Q: What does LDA give for tetragonal YRuGa5 in P4/mmm, #123?
A: The ΔEf is -0.54 eV atom⁻¹.

Task: estimate the PBEsol result for tetragonal VAl2F4 in I4/mmm, #139.
Answer: ΔEf -2.09 eV atom⁻¹

Task: estimate the HSE06 result for rhombohedral YAuS2 in R-3m, #166.
Answer: ΔEf -1.49 eV atom⁻¹

Q: What does LDA give for orthorhombic PbSbNO2 in Ima2, #46 (remark: doubtful: it includes the strain energy of another functional's geometry)?
A: The ΔEf is -0.82 eV atom⁻¹.

Q: What does HSE06 give for orthorhombic BaSrCaFeO5 in Imm2, #44?
A: The ΔEf is -2.36 eV atom⁻¹.

Task: estimate the TPSS result for rhombohedral Sr2AuAs in R-3m, #166.
Answer: ΔEf -0.90 eV atom⁻¹

Q: What does rVV10 give for Ta10PdPt in C2/m (remark: doubtful: it includes the strain energy of another functional's geometry)?
A: The ΔEf is -0.12 eV atom⁻¹.

Q: What does PBEsol give for tetragonal YHfGa6 in P4/mmm, #123?
A: The ΔEf is -0.50 eV atom⁻¹.